DFT results

Q: What does HSE06 hybrid DFT give for ordered CdSn0.5Ge0.5P2 [Fmm2] (remark: doubtful: it includes the strain energy of another functional's geometry)?
A: The energy relative to the I-4 order is 47.31 meV/atom.

Q: What does GGA-PBEsol give for CdSnZn2Te4 [Aem2]?
A: The energy relative to the I-4 order is 2.840 meV/atom.

Q: What does r2SCAN0 give for MgAl2Se4 [Aem2] (remark: doubtful: it includes the strain energy of another functional's geometry)?
A: The energy relative to the I-4 order is 21.57 meV/atom.

Task: estimate the PBEsol+D3 result for InGa2AlSb4 [Ama2] (remark: doubtful: it includes the strain energy of another functional's geometry).
Answer: energy relative to the I-4 order 8.750 meV/atom

Task: estimate the r2SCANh result for In2AgNaSe4 [Ama2] (remark: doubtful: it includes the strain energy of another functional's geometry).
Answer: energy relative to the I-4 order 73.44 meV/atom

Task: estimate the HSE06 hybrid DFT result for CuAgAl2Te4 [Ama2] (remark: doubtful: it includes the strain energy of another functional's geometry).
Answer: energy relative to the I-4 order 68.67 meV/atom

Q: What does PET-OMat-S (machine-learned potential) give for Ag2CuInS4 [Fmm2]?
A: The energy relative to the I-4 order is -1.697 meV/atom.

Q: What does GGA-PBEsol give for ordered HgSn0.5Si0.5P2 [Aem2]?
A: The energy relative to the I-4 order is 23.17 meV/atom.

Task: estimate the GGA-PBEsol result for MgCdGe2As4 [C2] (C2 order).
Answer: energy relative to the I-4 order 0.680 meV/atom

Q: What does DFT-LDA give for BeCu2SnSe4 [Fmm2] (remark: doubtful: it includes the strain energy of another functional's geometry)?
A: The energy relative to the I-4 order is 10.51 meV/atom.

Q: What does TM give for BeCu2GeS4 [Aem2] (remark: doubtful: it includes the strain energy of another functional's geometry)?
A: The energy relative to the I-4 order is 16.74 meV/atom.

Q: What does r2SCAN meta-GGA give for SnZnCuAgTe4 [Aem2]?
A: The energy relative to the I-4 order is 21.94 meV/atom.

Task: estimate the DFT-LDA result for AgBaPO4 [P-42c] (remark: doubtful: it includes the strain energy of another functional's geometry).
Answer: energy relative to the I-4 order 70.98 meV/atom

Q: What does DFT-LDA give for ordered Cd2Se0.5S0.5Po [Fmm2] (remark: doubtful: it includes the strain energy of another functional's geometry)?
A: The energy relative to the I-4 order is 21.95 meV/atom.

Task: estimate the GGA-PBEsol result for LiGaSnSe4 [Aem2].
Answer: energy relative to the I-4 order 42.25 meV/atom

Q: What does optPBE-vdW give for InCu2BSe4 [Aem2] (remark: doubtful: it includes the strain energy of another functional's geometry)?
A: The energy relative to the I-4 order is 26.86 meV/atom.

Q: What does r2SCAN meta-GGA give for CuAg2AsSe4 [Ama2] (remark: doubtful: it includes the strain energy of another functional's geometry)?
A: The energy relative to the I-4 order is 68.45 meV/atom.

Task: estimate the BLYP result for MgAg2GeSe4 [Fmm2] (remark: doubtful: it includes the strain energy of another functional's geometry).
Answer: energy relative to the I-4 order 19.45 meV/atom

Q: What does HSE06 hybrid DFT give for AlZnAg2Te4 [Fmm2] (remark: doubtful: it includes the strain energy of another functional's geometry)?
A: The energy relative to the I-4 order is -5.604 meV/atom.

Q: What does r2SCAN meta-GGA give for GaAlCuLiSe4 [Aem2] (remark: doubtful: it includes the strain energy of another functional's geometry)?
A: The energy relative to the I-4 order is -0.563 meV/atom.

Q: What does PET-MAD-S 1.6+D3(BJ) (machine-learned potential) give for SnAg2MgTe4 [Fmm2]?
A: The energy relative to the I-4 order is 3.446 meV/atom.

Task: estimate the HSE06 hybrid DFT result for ZnBeSiGeAs4 [C2] (C2-ordered).
Answer: energy relative to the I-4 order -3.918 meV/atom

Q: What does r2SCAN+D4 give for ordered Mg0.25Zn0.5Hg0.25Se [Aem2] (remark: doubtful: it includes the strain energy of another functional's geometry)?
A: The energy relative to the I-4 order is 0.381 meV/atom.

Q: What does DFT-LDA give for ordered AgCl0.5I0.25Br0.25 [Aem2] (remark: doubtful: it includes the strain energy of another functional's geometry)?
A: The energy relative to the I-4 order is 0.611 meV/atom.

Q: What does PET-OMAD-S (machine-learned potential) give for Cu2CdSnSe4 [Fmm2]?
A: The energy relative to the I-4 order is -3.628 meV/atom.

Q: What does revM06 give for In2LiAgTe4 [P1] (remark: doubtful: it includes the strain energy of another functional's geometry)?
A: The energy relative to the I-4 order is 41.27 meV/atom.

Q: What does r2SCAN meta-GGA give for Hg2GeSiAs4 [Fmm2] (remark: doubtful: it includes the strain energy of another functional's geometry)?
A: The energy relative to the I-4 order is 76.01 meV/atom.

Q: What does DFT-LDA give for Na2AgBiS4 [P4/n] (P-4 order with 33% unlike pairs) (remark: doubtful: it includes the strain energy of another functional's geometry)?
A: The energy relative to the I-4 order is -43.67 meV/atom.

Q: What does MS-B86bl give for SnZnCu2S4 [Ama2] (remark: doubtful: it includes the strain energy of another functional's geometry)?
A: The energy relative to the I-4 order is 81.83 meV/atom.

Task: estimate the HSE06 hybrid DFT result for ordered Cd0.25Hg0.25Zn0.5S [Fmm2].
Answer: energy relative to the I-4 order 10.06 meV/atom

Q: What does HSE06 hybrid DFT give for LiAgIn2Se4 [Fmm2] (remark: doubtful: it includes the strain energy of another functional's geometry)?
A: The energy relative to the I-4 order is 9.333 meV/atom.

Q: What does HSE06 hybrid DFT give for ordered ZnSn0.5Ge0.5P2 [P1]?
A: The energy relative to the I-4 order is 1.688 meV/atom.